First-principles data

compound  space group  system  functional  remark  result
the gas-phase protolysis MoF5 + HI → MoF4I + HF  -  -  ωB97X-D3(BJ)  -  Mo-I distance (new bond in the first product) 2.54 Å; Mo-I Mayer bond order (new bond in the first product) 1.31; Hirshfeld charge on the Mo in the first product 0.90 e; H-F distance (new bond in the second product) 0.93 Å; H-F Mayer bond order (new bond in the second product) 0.97
WCl6 adsorbed on bare Mo(110)  -  coverage 0.89 per nm², intact  r²SCAN+rVV10  at best metastable, as a reacted form is lower in r2SCAN+rVV10  shortest bond from adsorbate Cl to surface Mo 2.50 Å; largest change in W-Cl bond length on adsorption 0.351 Å
P21/c monoclinic Hf0.5Zr0.5O2 with 6.25% La and 6.25% Al cation-site substitution and 3.12% compensating O-site vacancies  -  stress-free, one quasi-random Hf14Zr14La2Al2O62 cell  HSE06 on r²SCAN+rVV10 geometries  not checked against measurements; the polar phase is strongly distorted  energy relative to the polar Pca21 phase -36.8 meV per formula unit
neutral loss of CO on electron ionization of gaseous CoCl(CO)3 (products: CoCl(CO)2⁺ + CO + 2 e⁻)  -  -  ωB97M-V//ωB97X-D3(BJ)  not checked against measurements; far from the other functionals; a ground state's spin is unsure  thermochemical threshold energy at 0 K 9.27 eV
InGaZnO4  P2/m  Al on Ga's site next to a vacancy of Ga, Ga and Zn ordered in rows, charge -2, spin 1/2, about Cs symmetry, nucleus: O with 1 Al at 1.83 Å and 2 Zn at 2.08 Å, with the most spin  DFT-HSE06  -  net p spin on the atom (in its PAW sphere) 0.640 electrons
amorphous In-Ga-Zn oxide (In:Ga:Zn = 3:1:1)  -  O atom (bonded to 1 In, 1 Ga and 1 Zn; 2.85 Å from the defect) at an O vacancy holding two H (charge +2; as one H on metal and a hydroxyl; the missing O was bonded to 1 In and 3 Zn; nearest metals In at 2.0 Å, Zn at 2.1 Å, Zn at 2.3 Å, Zn at 2.8 Å and Zn at 3.1 Å)  DFT-r2SCAN  such values missed their lab check; a learned potential made the glass  quadrupole coupling C_Q of ¹⁷O 4.19 MHz; field-gradient asymmetry η 0.76
bare Cu(110)  -  (dimethylamino)trimethylsilane adsorbed, 1.08 nm² cell  transition-state theory on rev-vdW-DF2//r²SCAN+rVV10  this method missed its lab check on desorption  Arrhenius activation energy of molecular desorption (250 °C) 0.85 eV; log10 of the rate constant of molecular desorption in s⁻¹ (150 °C) 7.9; log10 of the rate constant of molecular desorption in s⁻¹ (250 °C) 9.9; log10 of the rate constant of molecular desorption in s⁻¹ (350 °C) 11.2; log10 of the rate constant of molecular desorption in s⁻¹ (450 °C) 12.1
first transition state in the aqueous cleavage of the Al-O bond of Al(OH)F(H2O)-OAl(OH)2(H2O) (a cluster model of Al2O3) by H2O2 (keeping its O-O bond)  -  3 further explicit waters, etchant at 1 mol/L, a path on which the metal first binds the new group; at this point: Al-O forms  ωB97M-V/SMD//B3LYP-D4  -  Al-O Wiberg bond order (bond to the leaving group) 0.39; intrinsic atomic orbital charge on the central Al 1.51 e; intrinsic atomic orbital charge on the leaving O -0.89 e; Al-O Wiberg bond order (forming bond) 0.14